Computed values

- Sn2In7Ca2 in #12: r2SCAN interband ε2 at 3 eV 8.5, interband ε2 at 5 eV 3.2
- InNi2Mg6 in #71: r2SCAN ħω_p 4.13 eV, Fermi velocity vF (rms) 5.46 ×10⁵ m/s, ρ0 × λ 17.3 ×10⁻¹⁶ Ω m², minimum plasma energy ħω_p 3.85 eV, maximum Drude plasma frequency 4.61 eV, product of resistivity and electron mean free path along the most favourable axis 14.4 ×10⁻¹⁶ Ω m²
- Sn3MgTe4 in #123: r2SCAN+rVV10 electric field gradient Vzz at Mg -0.78 ×10²¹ V/m², asymmetry parameter of the electric field gradient at Mg 0.00, Mg quadrupolar coupling magnitude 3.76 MHz, highest Mg NQR frequency 1.13 MHz
- CrPbAsO6 in #149: r2SCAN+U shifted to the HSE06 gap ordinary refractive index at 589 nm 2.19, index of refraction for c-polarized light (589 nm) 1.67
- TlMgAlCl6 in P312: r2SCAN+rVV10 volume per atom 26.6 Å^3/atom
- C22H14Cl2O in #7: r2SCAN+rVV10 CBM effective mass 4.50 m_e
- AlPdNi4As in #123: r2SCAN electronic density of states at the Fermi level N(EF) 0.15 per eV per atom
- Au2Ca5N4 in #130: r2SCAN r2SCAN band gap without spin-orbit coupling 0.54 eV